Simulation summary

r²SCAN predicts that Sb4CuNiC2S4 in No. 8 (remark: doubtful: it includes the strain energy of another functional's geometry) has an energy of mixing from Sb2CuCS2 and Sb2NiCS2 in the P3m1 structure of -2.906 meV/atom.